1. the aqueous reaction Si(OH)2(NH2)(N(SiH3)2) + H2O → Si(OH)3(NH2) + SiH3(NHSiH3), undissociated molecules at 1 mol/L in pure water, no explicit solvent: DLPNO-CCSD(T)/CBS//B3LYP-D4 plus ωB97M-V/SMD solvation (remark: checked against only a few measurements) Gibbs energy of reaction at 25 °C -39.9 kJ/mol
2. the aqueous reaction H3PO4 + GeH2(OH)(GeH3) → H2O + P(O)(OH)2(OGeH2GeH3), undissociated molecules at 1 mol/L in pure water, no explicit solvent: LC-ωPBE-D3(BJ)/SMD//B3LYP-D4 (remark: checked against only a few measurements) Gibbs energy of reaction at 25 °C -17.9 kJ/mol
3. the aqueous reaction H2O + W(O)2(OH)(OW(O)2(OH)) → W(O)2(OH)2 + W(O)2(OH)2, undissociated molecules at 1 mol/L in pure water, no explicit solvent: LC-ωPBE-D3(BJ)/SMD//B3LYP-D4 (remark: checked against only a few measurements) Gibbs energy of reaction at 25 °C 4.3 kJ/mol
4. aqueous-phase reaction between H2O2 and GeH2(SiH3)2 forming GeH2(OOH)(SiH3) and SiH4, in pure water, 1 M undissociated molecules, continuum solvation only: LC-ωPBE-D3(BJ)/SMD//B3LYP-D4 (remark: checked against only a few measurements) Gibbs energy of reaction at 25 °C 13.7 kJ/mol
5. aqueous reaction Si(NH2)3(N(SiH3)2) + H3PO4 → Si(NH2)3(OP(O)(OH)2) + SiH3(NHSiH3), in pure water, 1 M undissociated molecules, continuum solvation only: PBE0-D3(BJ)/SMD//B3LYP-D4 (remark: checked against only a few measurements) Gibbs energy of reaction at 25 °C -75.7 kJ/mol
6. H3PO4 + GeF(OH)2(OSiH3) = P(O)(OH)2(OGeF(OH)2) + SiH3(OH) (aqueous, forward reaction), in pure water, 1 M undissociated molecules, continuum solvation only: ωB97M-V/C-PCM//B3LYP-D4 (remark: checked against only a few measurements) Gibbs energy of reaction at 25 °C 8.3 kJ/mol
7. aqueous-phase reaction between H2O2 and Si(OH)3(SnH3) forming H2O and Si(OH)3(OSnH3), in pure water, 1 M undissociated molecules, continuum solvation only: DLPNO-CCSD(T)/CBS//B3LYP-D4 plus ωB97M-V/SMD solvation (remark: checked against only a few measurements) Gibbs energy of reaction at 25 °C -482.7 kJ/mol
8. the aqueous reaction H2O2 + Ti(OH)3(OTi(OH)3) → Ti(OH)3(OOH) + Ti(OH)4, undissociated molecules at 1 mol/L in pure water, no explicit solvent: PBE0-D3(BJ)/SMD//B3LYP-D4 (remark: checked against only a few measurements) Gibbs energy of reaction at 25 °C 14.6 kJ/mol
9. H3PO4 + Zr(OH)3(NH2) reaction leading to NH3 + Zr(OH)3(OP(O)(OH)2) in an aqueous medium, in pure water, 1 M undissociated molecules, continuum solvation only: LC-ωPBE-D3(BJ)/SMD//B3LYP-D4 (remark: checked against only a few measurements) Gibbs energy of reaction at 25 °C -91.5 kJ/mol
10. aqueous-phase reaction between Si(OCH3)(OSiH3)3 and HF forming SiF(OCH3)(OSiH3)2 and SiH3(OH), in pure water, 1 M undissociated molecules, continuum solvation only: ωB97M-V/SMD//B3LYP-D4 (remark: checked against only a few measurements; the continuum hydrates HF too weakly) Gibbs energy of reaction at 25 °C -27.8 kJ/mol, electronic energy of reaction -19.4 kJ/mol
11. the aqueous reaction H2O + GeH(GeH3)2(SiH3) → H2 + Ge(OH)(GeH3)2(SiH3), undissociated molecules at 1 mol/L in pure water, no explicit solvent: DLPNO-CCSD(T)/CBS//B3LYP-D4 plus ωB97M-V/SMD solvation (remark: checked against only a few measurements) Gibbs energy of reaction at 25 °C 15.3 kJ/mol
12. aq. reaction forming W(O)2(OH)(ONH2) plus W(O)2(OH)2 from NH2OH plus W(O)2(OH)(OW(O)2(OH)), in pure water, 1 M undissociated molecules, continuum solvation only: ωB97M-V/C-PCM//B3LYP-D4 (remark: checked against only a few measurements) Gibbs energy of reaction at 25 °C -31.9 kJ/mol